First-principles data

Crystal  Space group  Case  Method  Remark  Result
trimolybdenum silicide (Mo₃Si)  Pm-3n, cubic  vanadium substituting for silicon  RPBE on r2SCAN geometries  not checked against measurements  defect formation energy of dissolved V, chemical potentials fixed by bulk V and bulk Si 1.39 eV
molybdenum mononitride (MoN)  Pnma, orthorhombic  iron interstitial defect  PBEsol on r2SCAN geometries  not checked against measurements; the perfect host can distort, which makes this less sure  solution energy of Fe relative to bulk Fe 3.08 eV
vanadium aluminum carbide (V₂AlC)  P6₃/mmc, hexagonal  iron substituting for vanadium  RPBE on r2SCAN geometries  not checked against measurements  defect formation energy of dissolved Fe, chemical potentials fixed by bulk Fe and bulk V 1.35 eV
Ge interstitial in a-Si₂N₂O  -  q = +1, midgap Fermi level, mean over the most stable site in each supercell  DD-PBE0 on r2SCAN geometries  not checked against measurements; a learned potential made the glass; the guest binds to a flaw of the glass in some cells  solution energy (atomic Ge reference) -1.18 eV